Simulation summary

Crystal, Space group, Theory, Remark, Direction-averaged hole mass mh (harmonic mean) [mₑ]
Br3 Ge4 I5, Cm, rVV10, doubtful, 1.178